First-principles data

1. distrontium germanide (Fm-3m, No. 225): r2SCAN shifted to the HSE06 gap 589 nm absorption coefficient due to k-conserving transitions 13 per μm, ideal solar cell efficiency η (thickness L = 0.5 μm, direct absorption) 24.8 %